At the MACE-MPA-0 (machine-learned potential) level, monoclinic ordered Ge0.875Si0.125 [Cm] (strained +2.25% in shear between [100] and [010]) (remark: without LO-TO splitting) shows a highest-frequency Γ mode without LO–TO splitting of 344 1/cm.

According to r²SCAN, tetragonal BiCuSeO [P4/nmm] (remark: without LO-TO splitting) has a highest-frequency Γ mode without LO–TO splitting of 418 1/cm.

At the MACE-MPA-0 (machine-learned potential) level, rhombohedral CaNi2Cd [R-3m] (remark: without LO-TO splitting) shows a highest-frequency Γ mode without LO–TO splitting of 215 1/cm.

According to GGA-PBEsol, tetragonal TiTa2Mn [P4/mmm] (remark: without LO-TO splitting) has a highest-frequency Γ mode without LO–TO splitting of 274 1/cm.

At the PET-MAD-S 1.6 (machine-learned potential) level, orthorhombic MgCdZnTe3 [Imm2] (remark: without LO-TO splitting) shows a highest-frequency Γ mode without LO–TO splitting of 279 1/cm.

At the GGA-PBEsol level, TaTiMo3 [I4mm] (remark: without LO-TO splitting) shows a highest-frequency Γ mode without LO–TO splitting of 279 1/cm.

According to r²SCAN, Si5GeSn4 [R3m] (remark: without LO-TO splitting) has a highest-frequency Γ mode without LO–TO splitting of 457 1/cm.

At the rVV10 level, trigonal Zr2SnPtTe8 [P3m1] (remark: without LO-TO splitting) shows a highest-frequency Γ mode without LO–TO splitting of 201 1/cm.